Simulation summary

Within optB86b-vdW on r2SCAN geometries, Ni solute in cubic TiN (titanium nitride) in Fm-3m, cubic (chemical-potential range limited by precipitation of the pure elements or by vacancies forming spontaneously, without other compounds as competing phases) (remark: the same calculation in r2SCAN missed its lab check) is found to have an equilibrium E<sub>a</sub> for N-vacancy-assisted diffusion from the ground-state site, Ti-rich of 2.75 eV and an equilibrium E<sub>a</sub> for N-vacancy-assisted diffusion from the ground-state site, N-rich of 8.85 eV.
Pt solute in cubic ZrN (zirconium nitride) in Fm-3m, cubic (chemical-potential range limited by precipitation of the pure elements or by vacancies forming spontaneously, without other compounds as competing phases) was studied in optB86b-vdW on r2SCAN geometries (remark: the same calculation in r2SCAN missed its lab check), where its equilibrium E<sub>a</sub> for N-vacancy-assisted diffusion from the ground-state site, Zr-rich equals 3.46 eV and its equilibrium E<sub>a</sub> for N-vacancy-assisted diffusion from the ground-state site, N-rich equals 9.04 eV.
Co solute in hexagonal NbN (niobium nitride) in P-6m2, hexagonal (chemical-potential range limited by precipitation of the pure elements or by vacancies forming spontaneously, without other compounds as competing phases) was studied in optB86b-vdW on r2SCAN geometries (remark: the same calculation in r2SCAN missed its lab check; this route is in doubt), where its equilibrium E<sub>a</sub> for N-vacancy-assisted diffusion from the ground-state site, Nb-rich equals 4.98 eV and its equilibrium E<sub>a</sub> for N-vacancy-assisted diffusion from the ground-state site, N-rich equals 12.99 eV.
Within RPBE on r2SCAN geometries, Co solute in hexagonal TaN (tantalum nitride) in P-6m2, hexagonal (chemical-potential range limited by precipitation of the pure elements or by vacancies forming spontaneously, without other compounds as competing phases) (remark: the same calculation in r2SCAN missed its lab check; this route is in doubt) is found to have an equilibrium E<sub>a</sub> for N-vacancy-assisted diffusion from the ground-state site, Ta-rich of 6.37 eV and an equilibrium E<sub>a</sub> for N-vacancy-assisted diffusion from the ground-state site, N-rich of 12.04 eV.